| Crystal | Space group | Case | Functional | Nearest-neighbour Ti–P distance, charge state +1 [Å] | Ti off-site displacement, q = +1 [Å] | Nearest-neighbour Ti–P distance, charge state 0 [Å] | Ti off-site displacement, q = 0 [Å] | Nearest-neighbour Ti–P distance, charge state -1 [Å] | Ti off-site displacement, q = -1 [Å] |
|---|---|---|---|---|---|---|---|---|---|
| cubic InAl$_{3}$P$_{4}$ | P$\bar{4}$3m, No. 215 | Ti atom occupying an Al lattice site (Ti$_{\mathrm{Al}}$), ordered phase of the alloy | HSE06 | 2.39 | 0.01 | 2.45 | 0.01 | 2.49 | 0.01 |